First-principles data

amorphous InGaZnO4 of low density (4.75 g/cm³), Ga atom (bonded to 5 O; to 4 O without the defect; 3.69 Å from the defect) at an O vacancy holding one H (charge -1; as H on metal; the missing O was bonded to 2 In and 1 Ga; nearest metals Ga at 1.9 Å, In at 2.0 Å, In at 2.2 Å, Zn at 3.3 Å and Zn at 3.4 Å) / r²SCAN (remark: not checked against measurements; a learned potential made the glass; the structure isn't a minimum in HSE06; metals trap two of the electrons, and in HSE06 such forms are almost never as stable as charge +1; without the cell's charged background, about 0.2 eV higher per unit of positive charge; with the core hole its sign may differ) / initial-state Ga 1s binding energy relative to the average for gallium in the defect-free film -0.27 eV / initial-state chemical shift of the Ga 1s XPS binding energy from the same atom's defect-free value -0.33 eV